Formula & Case & Functional & Remark & Harmonic freq. (intensity-weighted avg.) [1/cm] & Harmonic band position after H → D exchange [1/cm] \\
\hline
α-cristobalite SiO2(101) with 4.9 single silanols per nm² & band of the umbrella of CH3 bonded to N (6 modes per cell) at the reacting site after the step Al-O-H* + Hf(NMe2)4 → Al-O-Hf(NMe2)3* + HNMe2 (earlier: AlMe3 monomer binds at O-H and loses Me as CH4, then H2O replaces the grafted group's Me with OH, releasing CH4 (twice)), 1.6 nm² cell & r²SCAN+rVV10 & such values missed their lab check in r2SCAN+rVV10; the product may have lower forms & 1450 & 1096 \\